We ran B3LYP on Sr2Te5Se (Cmm2) and found that its calculated VBM–CBM gap is 1.65 eV.
We ran r2SCAN on tetragonal OSU (P4/nmm) (remark: doubtful) and found that its DOS near EF (about ±0.4 eV) is 0.468 states/eV per atom and its spin polarization ratio near the Fermi energy is 92.54 %.
When a (1 0 0)-oriented surface of orthorhombic ordered Hg0.5Zn0.5Te (Pmn21) (t_film = 4.4 Å) is calculated with HSE06, the average nearest-neighbor distance is 2.633 Å, the extent of the slab's atomic coordinates along the surface normal is 2.815 Å and the shortest nearest-neighbor distance is 2.580 Å.
We ran PBEsol on tetragonal Hf5Pd3 (P4/mmm) and found that its calculated VBM–CBM gap is 0.00 eV.
We ran r²SCAN+SOC on trigonal C4NbSi2W (P3m1) and found that its DOS near EF (about ±0.4 eV) is 0.340 states/eV per atom.
When a substitutional vanadium impurity at the Zn site in chalcopyrite As2SnZn (1 out of 8) is calculated with MACE-MPA-0+D3(BJ) (machine-learned potential), the energy of substitution is 1.38 eV.
We ran MACE-MPA-0 (machine-learned potential) on a (1 1 0)-oriented surface of monoclinic Cr2ScTe4 (C2/m) (t_film = 11.3 Å) and found that its surface formation energy is 0.53 J/m2.
When a (0 1 0)-oriented surface of monoclinic AgInMg2Se4 (Cm) (t_film = 4.3 Å) is calculated with PBEsol, the CBM depth below vacuum is 3.90 eV.
When a substitutional Sb impurity at the Sn site in cubic IrSn2 (Fm-3m) (1 out of 16) is calculated with vdW-DF3-opt2, the DOS near EF (about ±0.4 eV) is 0.439 states/eV per atom.
We ran rVV10 on monoclinic O3PdTe (C2/m) and found that its bulk elastic modulus is 48 GPa.
When a (10-10)-oriented surface of rhombohedral F6MnPt (R-3) (t_film = 6.0 Å) is calculated with r²SCAN+rVV10 (remark: not the ground state), the total magnetic moment per atom is 0.56 μ_B/atom.
When the (110) surface of Rb3RhH6 (Fm-3m) (9.1 Å film) is calculated with HSE06, the extent of the slab's atomic coordinates along the surface normal is 8.367 Å and the shortest nearest-neighbor distance is 1.640 Å.
When a (11-20)-oriented surface of rhombohedral C2HfTi2 (R-3m) (t_film = 6.3 Å) is calculated with r2SCAN, the DOS near EF (about ±0.2 eV) is 0.770 states/eV per atom.
We ran PET-OMat-S (machine-learned potential) on LaScP (I4/mmm) and found that its average volume per atom is 23.4 Å³ per atom.
When a substitutional Ni impurity at the Fe site (next to 8 Fe) in D03 Fe3Ga (1 out of 24) is calculated with PBEsol+DMFT, the highest long-lived on-site d-electron moment in the paramagnetic (PM) phase is 2.341 Bohr magnetons and the maximum equal-time d-shell moment is 2.623 Bohr magnetons.
When tetragonal AlFe2Si (P4/mmm) is calculated with HISS, the DOS near EF (about ±0.2 eV) is 0.230 states/eV per atom and the average Fermi velocity is 6.762 10⁵ m/s.
We ran PBEsol on a neutral Pt-site vacancy (10-fold site) in trigonal Ca2Pt6Si3 (P31m) (33-atom supercell, elemental reference states) and found that its energy of formation is 1.62 eV.
We ran r2SCAN on a substitutional Ca impurity at the Sr site in infinite-layer CuO2Sr (1 out of 8) and found that its energy of substitution is -0.16 eV.
We ran r2SCAN on a substitutional Au impurity at the Co site (site 2 of 2) in orthorhombic ordered Hf1.5Zr1.5Co2Si3 (Amm2) (1 out of 12) and found that its energy of substitution is 0.79 eV.
When monoclinic As2Au4Ba (C2/m) is calculated with PET-OMat-S (machine-learned potential), the ΔEf is -0.34 eV/atom.
When Ag3Br5 (C2/m) is calculated with HSE06, the calculated VBM–CBM gap is 0.00 eV.
We ran r2SCAN on a substitutional Mg impurity at the Ti site in cubic Co4RhTi (F-43m) (1 out of 4) (remark: doubtful) and found that its length of lattice vector a is 6.649 Å, its mean dopant–neighbour distance over the 16 closest atoms is 2.803 Å and its atomic volume change ΔΩ/Ω0 is 0.785 %.
We ran WC on a substitutional Li impurity at the Zn site (site 2 of 3) in orthorhombic ordered Cd0.5Zn0.5S0.5Se0.5 (Pmm2) (1 out of 6) (remark: doubtful: it includes the strain energy of another functional's geometry) and found that its energy of substitution is 0.20 eV.
When a (1 0 0)-oriented surface of monoclinic CuF6NiSr (C2) (t_film = 10.8 Å) is calculated with HISS, the IP is 9.35 eV.